RPBE on r2SCAN geometries run on cubic AuAl2 (Fm-3m, #225), Ni-for-Au substitution, chemical potentials bounded by the elemental phases or spontaneous vacancy formation, competing compounds not considered (remark: not checked against measurements) finished: defect formation energy of dissolved Ni, Au-rich chemical potentials, bulk Ni reference = -0.19 eV, defect formation energy of dissolved Ni, Al-rich chemical potentials, bulk Ni reference = -1.44 eV
DFT-r2SCAN run on amorphous In-Ga-Zn oxide (In:Ga:Zn = 3:2:1), In atom (bonded to 5 O and 1 H; to 5 O without the defect; 2.02 Å from the defect) at an O vacancy with one H 2.4 Å away (charge -1; as H on metal; the missing O was bonded to 1 In, 1 Ga and 2 Zn; the metals nearest to the vacant site are In at 1.7 Å, In at 1.9 Å, Ga at 2.5 Å, In at 2.5 Å and In at 3.4 Å) (remark: not checked against measurements; a learned potential made the glass; it may ionize in a larger cell; metals trap two of the electrons, and in HSE06 such forms are almost never as stable as charge +1; without the cell's charged background, about 0.2 eV higher per unit of positive charge; with the core hole its sign may differ) finished: initial-state indium 1s core-electron binding energy minus its mean value in the film without defects = 0.17 eV, In 1s BE shift (initial state only, same atom, defective minus pristine) = -0.10 eV
transition-state theory on r2SCAN+rVV10 with PBEsol's prefactor run on a single Mo adatom at an A step (with a square microfacet) of Zr(0001) (remark: this method missed its lab check on barriers; the slab's magnetism may be an artefact; the prefactor is assumed, and may be tenfold off; only a scale, as the barrier is under 3 kT) finished: step-edge exchange rate per path for adatom descent at 25 °C = 6.5e+11 s⁻¹, step-edge exchange rate per path for adatom descent at 100 °C = 9.3e+11 s⁻¹, step-edge exchange rate per path for adatom descent at 250 °C = 1.4e+12 s⁻¹, step-edge exchange rate per path for adatom descent at 400 °C = 1.7e+12 s⁻¹
r2SCAN+rVV10 run on clean p(2×2)-reconstructed Si(100) surface with asymmetric (buckled) dimers after uptake of 10.2 S atoms/nm², reaction S(g) → S(surface), 1.18 nm² surface cell (remark: this method missed its lab check on metals; a rebuilt layer, which a real surface needn't reach) finished: mean energy of reaction for building up this coverage from zero = -4.71 eV
r2SCAN+rVV10//rev-vdW-DF2 run on adsorbed CH3CH2OH on Ru(0001) with preadsorbed CH3 at 5.9 per nm², surface cell area 1.02 nm² (remark: the same calculation in rev-vdW-DF2 missed its lab check on clean surfaces; it binds differently on the clean surface) finished: E_ads − E_ads(clean surface), positive if weaker = 0.45 eV
r2SCAN+rVV10//rev-vdW-DF2 run on reaction Zr(CH3O)* → Zr* + CH3O* on Si-terminated ZrSi2(021) (axes c < a < b) (remark: this method puts whole depositions too far uphill) finished: Δ_rE for separately adsorbed species = 0.39 eV
rev-vdW-DF2 run on H2 adsorbed on Si-terminated PtSi(011) (axes b < a < c) precovered with 5.1 CH3 per nm², surface cell area 1.58 nm² finished: intra-adsorbate H–H bond length = 0.75 Å
RPBE on rescaled r2SCAN geometries run on ScAl (Pm-3m), free-standing 0.76 nm diameter [100] nanowire, 8 atoms per repeat, as Al4Sc4, 300 K, current along the wire (remark: not checked against measurements) finished: ballistic conductance at E − E_F = -0.2 eV = 2.23 G₀, ballistic conductance at E − E_F = -0.1 eV = 3.24 G₀, ballistic conductance at E − E_F = +0.1 eV = 3.13 G₀, ballistic conductance at E − E_F = +0.2 eV = 3.34 G₀
r2SCAN with semicore states run on amorphous ternary oxide containing gallium and zinc in a mole ratio of 2 to 1, Zn atom (bonded to 4 O at 1.95 to 2.09 Å), pristine, quenched model 4 (remark: such values missed their lab check; a learned potential made the glass) finished: C_Q (e²qQ/h) of ⁶⁷Zn = 15.5 MHz
r2SCAN ΔSCF on HSE06 geometries run on Al2O3 on Al0.25Ga0.75N(0001), Al atom (bonded to 1 H at 1.73 Å and 4 N at 1.93 to 1.99 Å; bonded to the added H; 4.2 Å into the Al0.25Ga0.75N from the interface at the N face (000-1) of Al0.25Ga0.75N) at interstitial H (charge -1; 4.8 Å into the Al0.25Ga0.75N from the interface at the N face (000-1) of Al0.25Ga0.75N) in a stack (remark: atoms' shifts narrowly missed their lab check; one small model of the interface; the glass has partly ordered; the frozen core made Al's shifts 12% off in test molecules) finished: ΔBE (Al 2p, same atom, with defect minus without) = -0.65 eV
DFT-HSE06 run on m-ZrO2, Os-for-Zr substitution, charge +2, spin 1, about C1 symmetry, nucleus: Zr with 7 O at 2.04 to 2.27 Å, 3.46 Å from the atom with the most spin finished: ∫(ρ↑ − ρ↓) dV over the atom's Voronoi cell = 0.004 electrons, N_s↑ − N_s↓ in the atom's PAW sphere = 0.002 electrons, integrated p spin density inside the atomic PAW sphere = 0.001 electrons, d-projected spin magnetization within the atom's PAW sphere = 0.001 electrons
rev-vdW-DF2 on r2SCAN+rVV10 geometries run on amorphous SiOCN containing 11 atomic percent hydrogen (modeled as Si40O40N18C10H14), reaction Si-C + CH3OH → Si-OCH3 + H-C of one molecule with one Si-C bond, one 1.98 Å Si–C bond selected for low transition-state and low product energies, attacked Si with 2 O, 1 N and 1 C neighbours, leaving C with 2 H and 2 Si neighbours at 97°, 109° and 140° to the bond (remark: the same calculation in r2SCAN+rVV10 missed its lab check on reaction energies; the glass is a bond-switching model) finished: reaction energy relative to the gas-phase molecule and the pristine glass (negative = exothermic) = -2.64 eV
HSE06 on r2SCAN geometries run on amorphous ternary oxide containing indium and gallium in a mole ratio of 1 to 1, Ga atom (bonded to 6 O; 2.78 Å from the defect) at interstitial H (charge -1; as a hydroxyl; nearest metals Ga at 2.4 Å, In at 2.5 Å, In at 2.6 Å, Ga at 2.6 Å and Ga at 2.8 Å) (remark: such values missed their lab check; a learned potential made the glass; it may ionize in a larger cell; metals trap two of the electrons, and in HSE06 such forms are almost never as stable as charge +1; includes a lasting rearrangement of the glass) finished: gallium-71 quadrupolar coupling C_Q = -17.0 MHz
DFT-r2SCAN run on AlN, S–N defect pair (S_N–N_i), charge 0, Cs symmetry, local vibrational mode: the highest of 2, shared by the defect's S and N (remark: may lie within the host's longitudinal optical band) finished: harmonic wavenumber ν̃ = 946 1/cm, vibrational wavenumber in the harmonic approximation using a cell with 72 sites and a single k point = 939 1/cm, harmonic LVM frequency (defect nitrogen as ¹⁵N instead of ¹⁴N) = 928 1/cm, harmonic frequency with ³⁴S substituted for the defect's ³²S = 939 1/cm
HSE06+D3(BJ)//r2SCAN+rVV10 run on one adsorbed F atom on the bare (100) surface of MgO (remark: not checked against measurements) finished: adsorption energy relative to the free atom (negative = bound) = -1.780 eV
DFT-r2SCAN run on amorphous ternary oxide containing indium and zinc in a mole ratio of 1 to 3, In atom (bonded to 4 O and 1 H; to 5 O without the defect; 1.87 Å from the defect) at an O vacancy holding two H (charge 0; as two H on metals; the missing O was bonded to 3 In and 1 Zn; nearest metals In at 1.7 Å, Zn at 2.3 Å, In at 2.4 Å, In at 2.7 Å and In at 3.6 Å) (remark: not checked against measurements; a learned potential made the glass; with the core hole its sign may differ) finished: initial-state indium 1s core-electron binding energy minus its mean value in the film without defects = 0.25 eV, In 1s BE shift (initial state only, same atom, defective minus pristine) = 0.19 eV
r2SCAN with semicore states run on amorphous In-Ga-Zn-O (In:Ga:Zn = 1:4:1), O atom (bonded to 3 In at 2.03 to 2.22 Å), pristine, quenched model 4 (remark: such values missed their lab check; a learned potential made the glass) finished: NQCC C_Q for ¹⁷O = 3.83 MHz
r2SCAN-D4/SMD//B3LYP-D4 run on aqueous oxidation of the Si-H bond of Si(SiH3)(PH2)(OH)-H (a cluster model of silicon with phosphorus) by peracetic acid, 3 more waters included explicitly, 1 mol dm⁻³ etchant, oxidation proceeds stepwise (remark: this method missed its lab check; in ωB97M-V/SMD it lies below a neighboring minimum, so is no barrier from that side) finished: activation free energy ΔG‡ from the isolated reactants to TS1 at 25 °C (H transfer with formation of the Si-O bond) = 55.0 kJ mol⁻¹
r2SCAN+rVV10 run on α-cristobalite SiO2(101) with 4.9 single silanols per nm², loss peak (mostly the O-H stretch of OH bonded to Hf; the higher in wavenumber of 2 such) in the infrared difference spectrum (after less before, reacting groups only, field normal to the surface, 20 cm-1 line width) of the step Hf-O-H* + Ti(OMe)4 → Hf-O-Ti(OMe)3* + MeOH (earlier: HfCl4 binds at O-H and loses Cl as HCl, then H2O replaces the grafted group's Cl with OH, releasing HCl (three times)), 1.6 nm² cell (remark: such values missed their lab check in r2SCAN+rVV10; the product may have lower forms) finished: band position (harmonic approximation) = 3928 1/cm
DFT-r2SCAN run on amorphous In-Ga-Zn oxide (In:Ga:Zn = 10:1:1), O atom (bonded to 3 In and 1 Ga; 3.10 Å from the defect) at an O vacancy (charge 0; the missing O was bonded to 2 Ga and 1 Zn; nearest metals Ga at 1.5 Å, Ga at 1.7 Å, Zn at 2.1 Å, Ga at 3.2 Å and In at 3.5 Å) (remark: such values missed their lab check; a learned potential made the glass; it may ionize in a larger cell) finished: NQCC C_Q for ¹⁷O = -2.39 MHz, η_Q = 0.70
r2SCAN-D4//ωB97X-D3(BJ) run on oxidative addition RhH(PF3)3(g) + H2(g) → RhH3(PF3)3(g) (remark: the same calculation in ωB97M-V missed its lab check on activation energies; DFT didn't confirm the whole path) finished: H(TS) − ΣH(isolated starting reactants) at 298 K for step 2 of 2 on the singlet path = -40.7 kJ mol⁻¹
B2GP-PLYP-D3(BJ)//ωB97X-D3(BJ) run on gas-phase dissociative electron attachment e⁻ + MnCp(CO)(SMe2) → MnCp(CO)⁻ + Me2S (remark: not checked against measurements; spin-contaminated) finished: E_th (thermochemical, 0 K) = 0.32 eV
DFT-r2SCAN run on cubic HfN (Fm-3m, #225), shear plane (111), shear direction [11-2], remaining stresses zero finished: length of the most stretched Hf–N bond at 17.5% shear strain = 2.365 Å, length of the most stretched Hf–N bond at 21% shear strain = 2.394 Å, length of the most stretched Hf–N bond at 24.5% shear strain = 2.426 Å
PBEsol on r2SCAN geometries run on added Ir atom in a-AlN, +2 charge state, Fermi level at the middle of the gap, averaged over supercells using the most stable site in each (remark: not checked against measurements; a learned potential made the glass; charge or spin leaves the guest in some cells) finished: dissolution energy relative to bulk Ir = 3.76 eV, solution energy relative to a free Ir atom = -4.62 eV
DFT (LDA) run on bilayer of GaSe-type GaInTe2 (Te-In-Ga-Te from the bottom) on GaSe-type GaInTe2 (Te-Ga-In-Te from the bottom) midway between AbbA BaaB and AbbA CbbC stacking, anion positions in capital letters, lowest atomic plane first (remark: not checked against measurements) finished: energy relative to AbbA BaaB stacking = 23.69 meV per unit cell, interlayer separation measured between the facing planes of atoms = 3.334 Å
LC-ωPBE-D3(BJ)/SMD//B3LYP-D4 with no outer waters and a literature proton hydration energy run on loss of H⁺ from the neutral complex [Hf(H3SiO4)2(OH)2(H2O)2] to give [Hf(H3SiO4)2(OH)3(H2O)]⁻ in water, ligand, in any protonation state: silicate (remark: the same calculation in ωB97M-V/SMD missed its lab check; the method's mean absolute error on like measurements is 4.1 log units) finished: pKa value at 25 °C = 8.2
PBE0-D3(BJ)//ωB97X-D3(BJ) run on the gas-phase dissociation CoCp(vtms) → CoCp + SiMe3(vinyl), vtms: vinyltrimethylsilane (remark: not checked against measurements) finished: bond dissociation energy (BDE) at 0 K = 2.04 eV
PBEsol on HSE06 geometries run on rutile TiO2, F–Mg defect pair (F_O–Mg_Ti), charge 0, spin 1/2, about C1 symmetry, nucleus: F with 1 Mg at 2.01 Å and 2 Ti at 2.09 to 2.11 Å, part of the defect, 2.6 Å from the atom with the most spin (remark: this charge is never the stable one; in a test radical the isotropic part was over 25% off the all-electron value) finished: Fermi contact hyperfine constant for ¹⁹F = -7.35 MHz, anisotropic ¹⁹F hyperfine constant b (A∥ = a + 2b) = -2.17 MHz
DFT-r2SCAN run on cubic PtAl2 (Fm-3m, #225), CaF2 prototype, tensile axis ∥ [100], constant hydrostatic P = 8 GPa, other σ_ij relaxed, σ = ε = 0 under pressure alone (remark: past the first instability in r2SCAN) finished: volumetric strain at a tensile strain of 55% = 15.0 %, volumetric strain at a tensile strain of 57.5% = 15.9 %, volumetric strain at a tensile strain of 60% = 16.8 %, volumetric strain at a tensile strain of 62.5% = 17.7 %, volumetric strain at a tensile strain of 65% = 18.5 %
ωB97M-V//ωB97X-D3(BJ) run on gaseous Zr(SiMe3)(OMe)3, name: trimethoxo(trimethylsilyl)zirconium (remark: the ion is at best metastable) finished: Zr-centred 4d character of the orbital holding the additional electron in the structurally relaxed anion = 70 %, Zr-centred 5s character of the orbital holding the additional electron in the structurally relaxed anion = 14 %, O-centred 2p character of the orbital holding the additional electron in the structurally relaxed anion = 4 %, share of the attached electron's orbital in the relaxed anion not accounted for by the isolated atoms' occupied shells = 5 %, rms radius of the added electron's orbital at the anion equilibrium geometry = 1.9 Å
r2SCAN+rVV10 run on a shorted capacitor of polar (Pca21) Hf0.5Zr0.5O2 (001) between Mo(110) electrodes, 8 cation planes thick, ordered alloy, bcc Mo strained to fit the film, abrupt single-domain model, polarization counted from cubic fluorite, with Mg in place of all the outermost cations and 1 O removed for each outermost cation at its top interface, polarized toward the top interface (remark: the same calculation in HSE06 missed its lab check; the film became distorted at an interface) finished: electron barrier Φ_e at the interface with negative bound polarization charge = 1.69 eV, electron SBH at the interface on the head side of the polarization vector = 2.31 eV, hole SBH at the interface on the tail side of the polarization vector = 2.92 eV, Φ_p (P pointing toward the interface) = 2.30 eV
DFT-HSE06 run on monoclinic HfO2 (P21/c), Ta on Hf's site next to interstitial H, net spin 1 μB at charge +1 and 0 μB at charge 0, in a metastable form at charge +1 (remark: one charge is never the lowest (negative U); a lower electronic state was found; one vibration describes it poorly; the host also self-traps holes; such barriers missed their lab check, and real ones can be far lower) finished: classical activation energy for hole capture at charge 0, from the CC diagram = 0.23 eV, Marcus barrier for hole capture in charge state 0 = 0.01 eV